Calculated properties

1. trigonal MnNiSeTe (P3m1), (11-20)-oriented surface, 7.8 Å film: DFT (PBE) (remark: doubtful) density of states within about 0.2 eV of the Fermi energy 0.530 states/eV per atom, spin polarization near the Fermi level 44.65 %, maximum atom-resolved spin moment 3.828 μB
2. tetragonal ZrNi4As2 (P42/mnm), (001)-oriented surface, 7.4 Å film: DFT (PBEsol) density of states within about 0.2 eV of the Fermi energy 0.790 states/eV per atom
3. orthorhombic NiCuZn2 (Pmmm), (110)-oriented surface, 4.2 Å film: DFT (PBEsol) (remark: doubtful) density of states within about 0.2 eV of the Fermi energy 0.565 states/eV per atom
4. orthorhombic Li2Mg (Cmcm), (100)-oriented surface, 7.3 Å film: DFT (PBE) density of states within about 0.2 eV of the Fermi energy 0.657 states/eV per atom
5. SrCa5 (C2/m), (100) surface, 13.0 Å film: DFT (PBE) density of states within about 0.2 eV of the Fermi energy 1.488 states/eV per atom
6. MoC, (10-10)-oriented film, about 8 Å thick, with P for the outermost C: DFT (PBEsol) density of states within about 0.2 eV of the Fermi energy 0.650 states/eV per atom
7. monoclinic AlTaTe4 (P2/m), two-dimensional crystal, 1 layer: PBE+D3(BJ) (remark: doubtful: the k-mesh, or the interpolation on it, may be too coarse) density of states within about 0.2 eV of the Fermi energy 0.267 states/eV per atom
8. orthorhombic NbPt2 (Immm), (010)-oriented surface, 7.9 Å film: DFT (PBEsol) density of states within about 0.2 eV of the Fermi energy 0.720 states/eV per atom